| Compound | Space group | System | Functional | Remark | Result |
|---|---|---|---|---|---|
| bare (-111) surface of monoclinic HfO2 | - | band of the rock of CH3 bonded to Si (mixed with the antisymmetric Si-C stretch of CH3 bonded to Si; the 3rd highest in wavenumber of 3 such; one mode per cell) at the reacting site after the step SiMe2(NMe2)2 → SiMe2(NMe2)* + NMe2*, 1.3 nm² per periodic cell | GGA-PBEsol | not checked against measurements; the product may have lower forms; rough, from few k-points | IR intensity per cell summed over both in-plane directions 6.7 km/mol |
| *Ru(C2H5)Cl(CO)3 + *H → *RuCl(CO)3 + *C2H6 on the mixed Al/Ru-terminated RuAl(110) surface | - | - | harmonic transition-state theory on rev-vdW-DF2 | this method missed its lab check on barriers | log10 of the reverse rate constant in s⁻¹ at 300 °C, per site at unit coverages -3.6 |
| Ag at the Σ5 (310)[001] symmetric tilt grain boundary in fcc Ir | - | substituting for Ir, 1.07 solute atoms per nm² | PBEsol + Landauer transport | the same calculation in r2SCAN missed its lab check on pure metals' clean boundaries; may not be converged | segregation-induced change in GB specific resistance -0.007 fΩ m²; RA 0.777 fΩ m²; average reflection probability R 61.5 %; area-normalised Landauer conductance, G/A 0.7921 ×10¹⁵ S/m² |
| gaseous SO2H2 | - | name: dihydridodioxosulfur | binary-encounter-Bethe (BEB) theory on G0W0 levels//ωB97X-D3(BJ) | not checked against measurements | Maxwellian EII rate coefficient at kT_e = 2 eV 5.6e-17 m³/s; Maxwellian EII rate coefficient at kT_e = 3 eV 6.5e-16 m³/s; Maxwellian EII rate coefficient at kT_e = 5 eV 5.6e-15 m³/s; Maxwellian EII rate coefficient at kT_e = 10 eV 3.6e-14 m³/s |
| dimolybdenum carbide (Mo2C) | Pbcn | O_i defect, another low-energy site, O with 4 Mo and 3 C neighbors, 1.54 Å from the nearest ideal Mo lattice position | r2SCAN+rVV10 on rescaled r2SCAN geometries | not checked against measurements; the lowest interstitial has a host atom off its site, which may take a high barrier to reach | ΔE vs. r2SCAN ground-state site (O coordinated by 4 Mo, off-site host C), excl. ZPE 0.10 eV |
| Si(100)-(2×1):Cl with one Cl per dimer atom | - | etch step (*Si)2(*SiCl)SiCl + CF3(g) → (*Si)(*SiCl)SiCl(CF3) + *Si• (CF3• breaking the Si-Si back bond), A_cell = 1.18 nm² | HSE06-D3(BJ)//r2SCAN+rVV10 | this method missed its lab check on barriers; a higher saddle may lie on the way; a lower path may exist; semilocal DFT tends to lower or remove radicals' barriers | forward barrier from the adsorbed state 1.10 eV; saddle-point energy relative to the separated-reactant asymptote 1.00 eV; reverse activation barrier 0.88 eV; E_a,overall (largest value of later-state energy minus earlier-state energy) 1.10 eV |
| ferroelectric LiTaO3 | R3c | interstitial Cu | r2SCAN with HSE06 band edges | a lower state may be missing; a further charge may be stable | lower end of the stable charge-state range 0.00 e |
| NiO (bulk) | Fm-3m | etch reaction NiO(s) + 2 HCl(g) + 2 NH3(g) → NiCl2(NH3)2(g) + H2O(g) | HSE06-D3(BJ)//r2SCAN+rVV10 | only r2SCAN+rVV10 has a lab check's verdict; another spin state is close in energy | overall reaction energy per removed atom -1.33 eV |
| intermediate for Sn-O bond breaking in aqueous H3PO4 etching of SnO (cluster model Sn(OH)-OSnOH) | - | 3 further explicit waters, etchant at 1 mol/L, a path on which the metal first binds the new group; at this point: with the bond whole and a new group other than water on the metal | ωB97M-V/SMD//B3LYP-D4 | - | Wiberg bond order (WBO) of the tin–oxygen bond to the leaving group 0.45; net atomic charge of the tin centre from intrinsic atomic orbitals 1.14 e; IAO atomic charge on the departing O atom -0.85 e |
| a-InGaO (In:Ga = 1:5) | - | Ga atom (bonded to 5 O; 3.93 Å from the defect) at an O vacancy holding one H (charge +1; as H on metal; the missing O was bonded to 1 In and 2 Ga; nearest metals Ga at 1.7 Å, In at 2.2 Å, Ga at 2.8 Å, Ga at 3.0 Å and Ga at 3.3 Å) | LAK on r2SCAN geometries | such values missed their lab check; a learned potential made the glass; includes a lasting rearrangement of the glass | ⁷¹Ga quadrupole coupling constant (C_Q) 17.1 MHz |
| one adsorbed Al atom on a (100)-oriented Cu substrate compressed by 1.5% along both in-plane directions | - | - | GGA-PBEsol | not checked against measurements | E_a for hopping along the fast-diffusion direction 0.540 eV; energy barrier for the exchange mechanism with a surface atom 0.845 eV |
| wurtzite beryllium oxide | P63mc | Re_Be defect | r²SCAN | this charge state isn't settled | minimum Re–O interatomic distance in charge state -2 1.98 Å; distance of the Re atom from the lattice site, charge -2 0.30 Å |
| gaseous MeC≡CMe | - | name: 2-butyne | binary-encounter-Bethe (BEB) theory on G0W0 levels//ωB97X-D3(BJ) | not checked against measurements | total electron ionization cross section at 10 eV 0.0431 Å²; total electron ionization cross section at 12 eV 0.605 Å²; total electron ionization cross section at 15 eV 1.41 Å²; total electron ionization cross section at 20 eV 3.77 Å²; total electron ionization cross section at 30 eV 7.14 Å²; total electron ionization cross section at 50 eV 9.84 Å² |
| anatase TiO2 co-doped with 1 La and 1 V on Ti sites per 16 formula units | - | most stable configuration found, fully relaxed cell, P1 symmetry, ideal anatase axes with a ≤ b | GGA-PBEsol | not checked against measurements | length of lattice vector a 3.779 Å; cell parameter along the b axis 3.780 Å; cell parameter along the c axis 9.890 Å; V/Z 35.32 Å³; maximum angular distortion of the unit cell from 90° 0.6 deg |
| first transition state in the aqueous cleavage of the Sn-O bond of SnF3-OSi(OH)3 (a cluster model of a silicate of Sn) by HF with H3O⁺ | - | 3 further explicit waters, etchant at 1 mol/L, its parts already together, a path on which the metal first binds the new group; at this point: Sn-F forms and H transfer | B3LYP-D4/C-PCM | - | tin–oxygen separation along the bond to the leaving group 1.989 Å; magnitude of the imaginary wavenumber 107 cm-1; Sn-F distance (forming bond) 2.280 Å; attack angle relative to the bond to the leaving group 89 deg |
| clean (0001) surface of Co | - | reaction CoCp2 → Co(C5H5)* + C5H5* (dissociative adsorption), in-plane supercell area 0.84 nm² | r2SCAN+rVV10 | the saddle covers only part of the step | length of the shortest of 5 scissile Co–C bonds in the TS geometry 2.15 Å; TS bond length r(Co–C), longest of 5 bonds broken in the reaction 2.73 Å; lower bound on the size of the imaginary frequency along the reaction coordinate at the TS 88 cm-1 |
| gaseous c-C4F6 | - | name: hexafluorocyclobutene | binary-encounter-Bethe (BEB) theory on G0W0 levels//ωB97X-D3(BJ) | not checked against measurements | Maxwellian EII rate coefficient at kT_e = 2 eV 5.2e-17 m³/s; Maxwellian EII rate coefficient at kT_e = 3 eV 6.7e-16 m³/s; Maxwellian EII rate coefficient at kT_e = 5 eV 6.8e-15 m³/s; Maxwellian EII rate coefficient at kT_e = 10 eV 5.2e-14 m³/s |
| 4H-SiC(0001) slab with one H adsorbed on every first-layer Si atom | - | band of the rock of CH3 bonded to Si (mixed with the antisymmetric Si-C stretch of CH3 bonded to Si; the 2nd highest in wavenumber of 3 such; 2 modes per cell) at the reacting site after the step Si-H* + SiMe3(NMe2) → Si-SiMe3* + HNMe2, 1.0 nm² per periodic cell | r2SCAN+rVV10 | the product may have lower forms | contrib. of named motion to band 72 % |
| titanium monosilicide (TiSi) | Pnma | Ni diffusion via vacancies, on the Si site, paired with a V_Si, axes b < c < a | RPBE on r2SCAN geometries | not checked against measurements | E_b(solute–vacancy), with E_b > 0 for attraction 0.08 eV |
| model 4 of a 4H-SiC slab with SiO2-covered polar surfaces | - | added F atom (bonded to 1 Si at 1.61 Å; 0.3 Å into the amorphous SiO2 from the interface at the Si face (0001) of 4H-SiC) at a regular C-C bond with added 2 F (charge +1; spin moment 1 μB; 0.1 Å into the 4H-SiC from the interface at the Si face (0001) of 4H-SiC) in a stack | HSE06 ΔSCF | atoms' shifts narrowly missed their lab check; one small model of the interface; the mean of any spin-split line; the passivant doesn't stay bonded at the defect; a bond of the stack has broken; the named bond stays whole, and another breaks | F 1s BE (vs. 4H-SiC VBM, calibrated to one measured line) 684.58 eV |
| surface reaction MoF5* + SiCl3* ⟶ MoF4* + SiCl3F* on the Si-terminated Mo5Si3(110) slab | - | - | rev-vdW-DF2 | this method puts whole depositions too far uphill | energy change of the surface reaction, each species adsorbed on its own 0.53 eV |
| gallium nitride (GaN) | - | F_N-Fe_Ga associate, charge +2, spin 5/2, about Cs symmetry, nucleus: Ga with 4 N at 1.94 to 1.95 Å, 3.23 Å from the atom with the most spin | r2SCAN on HSE06 geometries | the isotropic part lacks core polarization; in a test radical the isotropic part was over 25% off the all-electron value | isotropic hyperfine parameter a(⁶⁹Ga) 8.11 MHz; axial hyperfine coupling constant b of ⁶⁹Ga (with A∥ = a + 2b) 1.72 MHz |
| the product complex of the gas-phase ligand exchange Co(CH2CHCH2)(CO)3 + SiH2I2 → CoI(CO)3 + SiH2ICH2CHCH2 | - | singlet | ωB97X-D3(BJ) | - | scissile Co–C bond distance 2.08 Å; Co-C Mayer bond order (bond broken by the reaction) 1.20; scissile Si–I bond distance 5.50 Å; Si-I Mayer bond order (bond broken by the reaction) 0.00; Co-I internuclear distance for the bond formed in going from reactants to products 2.56 Å; Co–I Mayer BO (bond made in the reaction) 0.77 |
| AlSb | F-43m | Sb on Al's site at the Sb core of the 90° Shockley partial, Burgers vector 1/6⟨112⟩, line along ⟨110⟩, glide plane (111), core structure: glide set, with the double-period reconstruction, one defect per 17.5 Å of line | r²SCAN | not checked against measurements; includes the potential of a charged line, which depends on the cell | (0/-1) transition level above the bulk valence band maximum for the defect at the dislocation core 0.35 eV; (-1/-2) transition level above the bulk valence band maximum for the defect at the dislocation core 0.58 eV |